According to DFT (PBEsol), the band of the antisymmetric Si-C stretch of CH3 bonded to Si (mixed with the rock of CH3 bonded to Si; 5 modes per cell) on amorphous SiO₂ bearing 2.1 O-bound trimethylsilyl (TMS) groups and 2.1 OH per square nanometer (1.5 nm² cell) (remark: not checked against measurements; one small patch, and a learned potential made the glass; less sure, as it couples to atoms that were held; rough, from few k-points) has an absolute IR intensity A per cell (E ∥ surface, both directions summed) of 70 km/mol.